Calculated properties

According to r²SCAN, GaPtLa in Pnma (at the r2SCAN equilibrium geometry, lattice constants ordered b < a < c) has a ρλ along the a axis at constant λ of 23.4 ×10⁻¹⁶ Ω m², a ρλ along the b axis at constant λ of 19.8 ×10⁻¹⁶ Ω m², a c-axis ρ₀λ figure of merit in the constant-mean-free-path approximation of 26.8 ×10⁻¹⁶ Ω m² and a ρ×λ figure of merit (constant mean free path, from the isotropic average of the conductivity tensor) of 23.0 ×10⁻¹⁶ Ω m².
At the HSE level, CrB-type NiHf (after r2SCAN structural relaxation, unit cell with a < c < b) shows a ρλ along the a axis at constant λ of 12.3 ×10⁻¹⁶ Ω m², a ρλ along the b axis at constant λ of 15.7 ×10⁻¹⁶ Ω m², a c-axis ρ₀λ figure of merit in the constant-mean-free-path approximation of 18.6 ×10⁻¹⁶ Ω m² and a ρ×λ figure of merit (constant mean free path, from the isotropic average of the conductivity tensor) of 15.1 ×10⁻¹⁶ Ω m².